Computed values

amorphous indium zinc oxide with an atomic In:Zn ratio of 1:2, 48 Zn atoms, defect-free, melt-quenched sample 5 | LAK on r2SCAN geometries (remark: such values missed their lab check; a learned potential made the glass) | average magnitude of the ⁶⁷Zn quadrupole coupling constant C_Q over all Zn atoms: 19.7 MHz | magnitude of the ⁶⁷Zn quadrupole coupling constant C_Q averaged over the 42 atoms with 4 O nearest neighbors: 19.9 MHz | magnitude of the ⁶⁷Zn quadrupole coupling constant C_Q averaged over the 6 atoms with 5 O nearest neighbors: 18.3 MHz